DFT results

r²SCANh predicts that LiBH4 (Pnma) has a net magnetic moment of 0.00 μB per atom. r2SCAN gives tetragonal Ti₂CuSn (I4/mmm, No. 139) (NM calculation) a formation energy of -0.26 eV per atom. r²SCAN+U gives cubic lithium chromium oxide (LiCrO₂) (Fd-3m, No. 227) a formation energy of -2.41 eV per atom. r²SCAN+rVV10 gives trigonal Co₂Rh (P-3m1, No. 164) a volume of 12.0 Å³ per atom. derived from the RPA on formation and cohesion (on r²SCAN's orbitals) gives tetragonal Al₂AsP (P-4m2, No. 115) a heat of formation per weight by the RPA of 1.763 kJ/g. r2SCAN gives the (001) face of tetragonal La₅As₄H (I4/m, No. 87) a surface energy of 0.59 J/m². r²SCAN with spin-orbit coupling, self-consistent predicts that tetragonal MnFe₄B₂P (I4/mcm, No. 140) has a self-consistent anisotropy constant K in r2SCAN of -0.20 MJ/m³ and a self-consistent anisotropy energy per magnetic atom in r2SCAN of -0.019 meV. r2SCAN gives the (10-1) face of monoclinic SnGe (C2/m, No. 12) a work function of 4.61 eV. r2SCAN gives trigonal Co₂Sn₂Ge (P-3m1, No. 164) a density of 7.24 g/cm³, an energy above competing phases of 59 meV/atom, a cohesive energy of 3.95 eV/atom and a states at Fermi level of 0.35 per eV per atom. r2SCAN predicts that La3Co2C3 (P1) has a volume of 18.5 Å³ per atom. r2SCAN predicts that orthorhombic Sr₃ZrSe₅ (Cmcm, No. 63) has a density of 4.67 g/cm³, an energy above competing phases of 104 meV/atom and a cohesive energy of 4.64 eV/atom. r2SCAN gives orthorhombic HfZr₈Os₃B₁₂ (Pmmm, No. 47) a density of 9.21 g/cm³, an energy above competing phases of 39 meV/atom, a cohesive energy of 7.20 eV/atom and a states at Fermi level of 0.16 per eV per atom. r2SCAN predicts that base-centered orthorhombic (BCO) nitinol has a shear modulus of 44.8 GPa and a Young's modulus of 123 GPa. Experimentally, TiNi (austenite, Pm-3m) has a Young's modulus of 83 GPa. Experimentally, TiNi (phase not stated) has a shear modulus of 27 GPa (parent (austenite) phase). r2SCAN gives the (102) face of chalcopyrite zinc germanium phosphide a surface energy of 0.93 J/m². r²SCAN+rVV10 predicts that orthorhombic AuSbO (Pcca, No. 54) has a volume of 21.8 Å³ per atom. r2SCAN predicts that the (210) face of orthorhombic TiNiGe (Pnma, No. 62) (NM calculation) has a surface energy of 1.88 J/m².